Simulation summary

Formula	Symmetry	Method	Result
Li3Sc2USe6	C2/m, No. 12	HSE06	computed smallest valence-to-conduction band separation at the same k-point 0.97 eV
C$_{13}$H$_{14}$BrNO$_{3}$	C2, no. 5	HSE06	computed smallest valence-to-conduction band separation at the same k-point 5.34 eV; computed E$_{g}$^SOC 5.34 eV
tristrontium tungstate	P2$_{1}$/c, no. 14	GW (G0W0@r2SCAN)	computed smallest valence-to-conduction band separation at the same k-point 5.31 eV; Z$_{VBM}$ 0.75; CBM quasiparticle weight Z 0.81; computed E$_{g}$^SOC 5.08 eV; computed smallest direct gap including spin–orbit coupling (SOC) 5.26 eV
NaLiSiF$_{6}$	P312, no. 149	HSE06	computed smallest valence-to-conduction band separation at the same k-point 10.43 eV; computed E$_{g}$^SOC 10.28 eV